Calculated properties

HSE06+BSE predicts that O6 Sc2 Sr3 [I4/mmm] (-1.2% isotropic strain within the (001) plane) has an electron–hole binding energy of the lowest direct excitonic state of 0.718 eV and a refractive index at 589 nm including excitonic effects of 1.978.